In2Ge (Fm-3m), (110) facet, 9.5 Å film; r2SCAN meta-GGA; average nearest-neighbour interatomic distance: 2.910 Å; slab thickness between the outermost nuclei: 7.455 Å; minimum nearest-neighbour distance: 2.854 Å